DFT results

## As2 Ba1 Ca1 Zn1(110) surface [Cmc2_1, no. 36], 16.7 Å thick film
DFT (r2SCAN) results
theoretical minimum vertical band gap: 1.169 eV

## ordered Ga0.2Al0.8As(100) surface [I-4m2, no. 119], 4.0 Å thick film
vdW-DF3-opt2 results
theoretical minimum vertical band gap: 1.934 eV